Computed values

- bare C54 TiSi2(001) surface, reaction Ru(tmm)(CO)3 → Ru(tmm)(CO)2* + CO* (Ru(tmm)(CO)3 = tricarbonyl(trimethylenemethane)ruthenium) at a full inhibitor layer of aniline (bound by aniline → C6H6N* + H*; 4.5 per nm²), less one molecule per cell,, cell footprint 1.57 nm²: optB88-vdW//r2SCAN+rVV10 (remark: not checked against measurements; a spectator ligand has slipped on or left its metal; other bonds change too; the inhibitors move aside, over an unknown barrier; the slab has a lower form) reaction energy to the adsorbed products, relative to the separated reactants 0.47 eV
- CH* dissociation to C* and H* on Ir(111) at a precoverage of 7.8 CH nm⁻², 1.03 nm² of surface per periodic cell: RPBE//rev-vdW-DF2 (remark: not checked against measurements) reaction energy for separately adsorbed reactants and products 0.97 eV
- CH3NCH2* dissociation to CH2NCH2* + H* on Si-terminated PtSi(011) (cell axes ordered b < a < c): optB88-vdW//rev-vdW-DF2 (remark: not checked against measurements) reaction energy for separately adsorbed reactants and products 0.39 eV
- reaction CH3CH2C(C)O* + O* → CH3CHC(C)O* + OH* on the Ru(10-15) surface: RPBE//rev-vdW-DF2 (remark: not checked against measurements) reaction energy for separately adsorbed reactants and products -0.06 eV
- bare W(110) slab, reaction [I]* + MoCl5 → Cl* + [I]MoCl4* at a full inhibitor layer of iodoethane (bound by EtI → C2H4* + I* + ½ H2; 2.7 per nm²), cell footprint 1.48 nm²: r2SCAN+rVV10 (remark: not checked against measurements) reaction energy to the adsorbed products, relative to the separated reactants -1.39 eV, ΔE, separated reactants → separated products 1.30 eV
- hydroxylated monoclinic HfO2(-111) with 2.3 terminal and 2.3 bridging OH/nm², reaction O-H* + HfCl4 → O-HfCl3* + HCl (first ligand exchange), cell cross-section 1.31 nm² parallel to the surface: RPBE//r2SCAN+rVV10 (remark: not checked against measurements) energy of reaction between isolated reactants and isolated products -0.15 eV, E(adsorbed products) − E(separated reactants), before desorption 0.05 eV, energy required to desorb the gaseous product -0.21 eV
- HCl(ads) + O(ads) → OH(ads) + Cl(ads) on Al/Sc-terminated Al3Sc(111): optB88-vdW//rev-vdW-DF2 (remark: not checked against measurements) reaction energy for separately adsorbed reactants and products -0.66 eV
- reaction CH3C(CH)O* + O* → CH3C(C)O* + OH* on the Rh(111) surface: RPBE//rev-vdW-DF2 (remark: not checked against measurements) reaction energy for separately adsorbed reactants and products 0.46 eV
- CH3NC(CH2)NCH3 dissociation into CH3NCCH2 and CH3N on the Si-terminated (011) surface of IrSi (lattice axes b < a < c): r2SCAN+rVV10//rev-vdW-DF2 (remark: not checked against measurements) reaction energy for separately adsorbed reactants and products 0.08 eV
- H-passivated Si(110) with a single H bonded to every outermost Si atom, reaction PH2(tBu) → PH(tBu)* + H* (opening one of the surface's Si-Si bonds; PH2(tBu) = (tert-butyl)phosphine), cell footprint 1.25 nm²: rev-vdW-DF2//r2SCAN+rVV10 (remark: not checked against measurements) reaction energy to the adsorbed products, relative to the separated reactants 0.11 eV
- decomposition of surface-bound CH3CH(CH3)NCHCNC(CH2)CH3 to surface-bound CH3CH(CH3)NCHC and CH3C(CH2)N on silicon-terminated NiSi2(111): RPBE//rev-vdW-DF2 (remark: not checked against measurements) reaction energy for separately adsorbed reactants and products -0.10 eV
- the reaction Ru(tmm)(CO)* → Ru(tmm)* + CO* on Ru/Si-terminated CsCl-type RuSi(110), tmm: trimethylenemethane: optB88-vdW//rev-vdW-DF2 (remark: this method puts whole depositions too far uphill) reaction energy for separately adsorbed reactants and products 0.27 eV